{"formula": "ScAlO3", "sg": "R32", "xc": "r2SCAN meta-GGA", "calculated lowest direct bandgap [eV]": 5.089}